According to HSE06+D3(BJ), a 2D sheet of S3 Se5 Sn2 V2 [#8] (1-layer) (remark: doubtful: this k-mesh is coarse for a metal) has a work function of 6.19 eV. According to HSE06, a (100)-oriented surface of iridium monoboride (IrB) [#63] (t_film = 10.1 Å) (remark: doubtful: it includes the strain energy of another functional's geometry) has a surface energy of 2.66 J/m2. According to r²SCAN, a Ta2 Zr1(10-10) slab [#194] (t_film = 14.4 Å) has a mean distance to the nearest neighbour of 2.862 Å, a distance between the film's outermost nuclei of 12.76 Å and a shortest distance between two atoms of 2.589 Å. At the PBEsol level, the (100) surface of VCoGe [Pnma] (14.9 Å film) shows a work function of 4.10 eV. At the MS-B86bl level, a Gd1 O4 Ru1(001) slab [#14] (t_film = 10.8 Å) (remark: not the ground state; doubtful: it includes the strain energy of another functional's geometry) shows a surface energy of 0.63 J/m2. According to PBEsol, Ge3 Ir6 Si1 Y1 [#187] has a density of states within about 0.4 eV of the Fermi level of 0.362 states/eV per atom. According to LDA, a neutral Ti vacancy (next to 8 Al and 4 Ti) in Ti3AgAl4 [P2/m] (32-atom cell) has a density of states within about 0.4 eV of the Fermi level of 0.738 states/eV per atom. According to HSE06, SrCa4MgO6 [C2/m] has a formation energy of -2.88 eV/atom. According to HISS, a Cd3 Mg2 S1 Se4(11-20) slab [#160] (t_film = 8.4 Å) has an ionization potential of 6.81 eV. According to HSE06, As1 Cd2 Ge2 P3 [#5] has a calculated widest gap near the Fermi level of 1.394 eV and a calculated gap between filled and empty levels of 1.394 eV. At the PBEsol level, SrLa2Cu6 [P6/mmm] shows a density of states within about 0.2 eV of the Fermi level of 0.620 states/eV per atom, a shear modulus (Hill average) of 19.67 GPa, a Young's modulus (Hill average) of 53.77 GPa, an elastic constant C11 of 106.6 GPa, an elastic constant C12 of 72.26 GPa and an elastic constant C13 of 51.06 GPa. At the r²SCAN level, a neutral Sr vacancy (16-fold site) in Sr3PtPd8 [C2/m] (36-atom cell) shows a mean outward shift of the defect site's first shell of neighbours of -0.052 Å and a largest shift of a host atom of 0.328 Å. At the PBEsol level, the Co_Cr defect in Cr1 Ir7 [#225] (1 of 4 replaced) (remark: doubtful: the cells may be in different spin or electronic states, so their differences needn't come from the stated change) shows a substitution energy of 0.77 eV. At the HSE06 level, As1 Ba3 Be3 H3 P2 [#146] shows a shear modulus (Hill average) of 45.99 GPa, a Young's modulus (Hill average) of 109.8 GPa, an energy of mixing from BaBePH and BaBeAsH in the P3m1 structure of 0.046 meV/atom, a Poisson's ratio (Hill average) of 0.194, a longitudinal speed of sound in a polycrystal of 5.145 km/s and a transverse speed of sound in a polycrystal of 3.170 km/s. At the PBEsol+DMFT level, Ba2NiSbO6 [Fm-3m] shows a largest lasting moment of a d shell in the paramagnet of 0.698 μB and a largest instantaneous moment of a d shell of 1.407 μB. At the BEEF-vdW level, B substituting for Si in γ-Y2Si2O7 [P21/c] (1 in 8) (remark: doubtful: it includes the strain energy of another functional's geometry) shows a substitution energy of 4.18 eV. At the r²SCAN level, the neutral Ga_Ru defect in Ga3 Mg2 Ru1 [#166] (24-atom simulation cell, with respect to the elemental phases) shows a formation energy of 2.12 eV. According to PBEsol, a (001)-oriented surface of K2NiF4-type potassium tetrafluorocobaltate(II) [#139] (t_film = 13.0 Å) has a work function of 2.67 eV. At the MACE-MPA-0 (machine-learned potential) level, Hf1 O8 Sr6 [#225] shows a shear modulus (Hill average) of 53.82 GPa, a Young's modulus (Hill average) of 132.3 GPa, an elastic constant C11 of 153.1 GPa, an elastic constant C12 of 45.62 GPa, an elastic constant C44 of 53.87 GPa and a Poisson's ratio (Hill average) of 0.229. At the r²SCAN level, the neutral He_i defect in Ag2 Pd9 Sn1 [#123] (calculated in a cell of 24 atoms) shows a largest shift of a host atom of 0.164 Å. At the PBEsol level, tin disulfide (SnS2) [#141] shows a lattice constant a of 7.330 Å and a lattice constant c of 10.35 Å. At the HISS level, a Ba3 I2 Si1(010) slab [#70] (t_film = 3.5 Å) shows an electron affinity of 1.89 eV. At the PBEsol level, a (110)-cut slab of Pt8 V1 (roughly 12 angstroms thick) shows a work function of 5.53 eV. At the r²SCAN level, an Ir1 La1 O6 Sb1(11-20) slab [#149] (t_film = 5.3 Å) shows a mean distance to the nearest neighbour of 1.952 Å, a distance between the film's outermost nuclei of 4.482 Å and a shortest distance between two atoms of 1.783 Å. At the PBEsol level, Ag1 Ga1 Se3 Zn1 [#8] shows a formation energy of -0.48 eV/atom. According to PBEsol, a (001)-cut slab of Al1 Se2 Y3 (slab thickness of about 13 Å, indexed in the ordered cell, Y atoms nearest the surface replaced with La) has a density of states within about 0.2 eV of the Fermi level of 0.223 states/eV per atom. At the PET-MAD-S 1.6 (machine-learned potential) level, YS2 [P21/c] shows a formation energy of -2.05 eV/atom. According to HSE06, the Ir_Sr defect in cubic perovskite strontium ferrate(IV) [#221] (1 of 8 replaced) (remark: doubtful) has a net spin moment of the cell of 33 μB and a largest spin moment on one atom of 4.044 μB. According to optB86b-vdW, In2SeS [Imm2] has a calculated smallest direct gap of 0.578 eV. At the r2SCAN+SOC level, Sr2AgGa3Al4 [P-4m2] (remark: doubtful) shows a density of states within about 0.4 eV of the Fermi level of 0.239 states/eV per atom. According to r²SCAN, Hg1 Te6 Zn5 [#146] has a lattice constant a of 7.558 Å and a lattice constant c of 21.55 Å. At the r2SCAN+SOC level, the Li_Ir defect in B2 IrAl (1 of 16 replaced) shows a substitution energy of 0.72 eV.